First-principles data

When a C atom (bonded to N and 5 Ta of the surface) of reacted CF2 (split into C (on N and Ta) and 2 × F (on Ta)) on bare cubic TaN(100), distorted (coverage 0.65 per nm²) is calculated with RPBE ΔSCF on r²SCAN+rVV10 geometries (remark: its lab check passed, but had no case like this; the thin slab distorts; the surface is metastable, as it has a lower form; the slab is probably too thin, so it may be 0.4 eV off; other products may be lower), the C 1s binding energy (referenced to the Fermi level, calibrated to one measured line) is 284.17 eV.

We ran r2SCAN on F at the C position paired with N at the C position in 4H-silicon carbide (4H, q = -1, C1 defect symmetry) and found that its minimum F-Si bond distance at the defect site is 1.639 angstrom, its mean separation of the defect's nitrogen atom from 2 neighbouring silicon atoms is 1.751 angstrom and its total spin magnetic moment is 1 μ_B.

When Hf at the Al position paired with interstitial O in alpha-alumina (space group R-3c, #167) (charge +2, spin 1/2, about C1 symmetry, nucleus: O with 1 O at 1.35 Å and 3 Al at 1.90 to 2.14 Å, 1.35 Å from the atom with the most spin) is calculated with HSE06, the PAW-sphere p spin population of the atom is 0.114 electrons.

We ran r²SCAN on HSE06 geometries on Al at the Si position paired with an interstitial Li atom in α-quartz silica (charge -1, spin 1/2, about C1 symmetry, nucleus: Li with 4 O at 1.83 to 1.96 Å, 1 Al at 2.56 Å and 1 Si at 2.62 Å, part of the defect, 3.45 Å from the atom with the most spin) (remark: this charge is never the stable one) and found that its contact hyperfine coupling to the lithium-7 nucleus is 11.9 MHz, its anisotropic ⁷Li hyperfine constant b (A∥ = a + 2b) is 1.58 MHz, its CQ(⁷Li) is 0.08 MHz and its atomic spin population (Voronoi partitioning) is 0.015 electrons.

We ran HSE06 on Sc at the Ti position in cubic strontium titanate (space group Pm-3m, #221) and found that its d_min(Sc–O), q = +1 is 1.96 angstrom, its displacement of Sc from the lattice site in charge state +1 is 0.07 angstrom, its d_min(Sc–O), q = -1 is 2.04 angstrom and its displacement of Sc from the lattice site in charge state -1 is 0.00 angstrom.

When Co substituting for Ti at the coincidence interface of C54 TiSi2(001) with Ti-terminated TiN(111) (interfacial area of 1.38 nm² per solute, 7:19 surface-cell matching, rotated 4.2°, strains of -3.1% and -3.6% applied to TiN, a the shortest and c the longest lattice axis) is calculated with r2SCAN (remark: not checked against measurements; an idealized interface, with no sites tried inside the TiN; the host has moments that may be an artifact; the interface was relaxed in a higher electronic state), the solute segregation energy to the energetically preferred site from a substitutional site in bulk TiSi₂ (negative if bound) is -1.90 eV.

When Ca at the Ga position paired with Cl at the O position in monoclinic gallium oxide (charge 0, on the Ga site with 6 O at 1.94 to 2.07 Å and the O site with 3 Ga at 1.84 to 1.94 Å, atom: Cl with 2 Ga at 2.24 to 2.39 Å, 1 Ca at 2.55 Å and 3 O at 2.74 to 2.85 Å, part of the defect) is calculated with PBEsol ΔSCF on r²SCAN geometries (remark: such values missed their lab check, which had only other elements), the Cl 2p core-level shift with respect to Cl_O in the +1 charge state is -0.47 eV.

When one CH4 molecule in amorphous TiSi2O6 is calculated with rev-vdW-DF2 on r²SCAN+rVV10 geometries (remark: not checked against measurements; a learned potential made the glass; in some cells a lower path may be missing), the median permeation activation energy EP (5 cells, maximum along the most favorable pathway through the glass, measured from the free gas) is 1.91 eV.

We ran r2SCAN on a Zn atom (bonded to 4 O; to 5 O without the defect; 3.65 Å from the defect) at an O vacancy holding two H (charge 0; as two H on metals; the missing O was bonded to 1 Ga and 3 Zn; nearest metals Ga at 1.8 Å, Zn at 2.0 Å, Zn at 2.7 Å, Zn at 2.8 Å and Zn at 3.1 Å) in amorphous Ga-Zn oxide (Ga:Zn = 1:5) (remark: not checked against measurements; a learned potential made the glass; with the core hole its sign may differ) and found that its Zn 1s binding energy shift in the initial-state approximation, relative to the Zn mean in the pristine film is -0.21 eV and its initial-state chemical shift of the Zn 1s XPS binding energy from the same atom's defect-free value is 0.24 eV.

We ran RPBE//rev-vdW-DF2 on (CH₃)₃CNH₂* → CH₃C(CH₂)(CH₃)NH₂* + H* on Ru(0001) with 1.3 1,5-cyclooctadiene molecules per nm² preadsorbed (1.59 nm² cell, cod: 1,5-cyclooctadiene) (remark: any barrier to entering the layer is left out) and found that its Ea,app (from the gas-phase reactant) is 0.93 eV.

When Nb at the Zn position in sphalerite zinc telluride is calculated with r²SCAN+rVV10 with HSE06 band edges (remark: spin-orbit coupling matters here, and is left out; less sure for a partly filled d or f shell), the donor level (+1/0) above Ev is 1.46 eV and the donor ionization energy (+1/0) is 0.87 eV.

We ran ωB97M-V/C-PCM//B3LYP-D4 on the aqueous oxidation of the Si-Si bond of Si(OH)3-Si(OH)3 (a cluster model of silicon) by peracetic acid (extra explicit H2O: 3, etchant: 1 mol/L, reaction type: multistep oxidation) (remark: this method missed its lab check) and found that its ΔG of the reactant complex vs. separated reactants (25 °C) is 17.9 kJ mol⁻¹, its free energy of the Si–O bond-forming transition state TS1 relative to the isolated reactants at 25 °C is 90.1 kJ mol⁻¹, its ΔGIM relative to the sum of the isolated reactants (adduct intermediate, T = 25 °C) is 77.5 kJ mol⁻¹, its ΔG(25 °C) for separated reactants → TS2 (Si–Si and O–O cleavage with Si–O formation and H transfer) is 88.4 kJ mol⁻¹ and its relative free energy of the product complex (PC) at 25 °C, with the sum of the isolated reactants set to zero is -589.6 kJ mol⁻¹.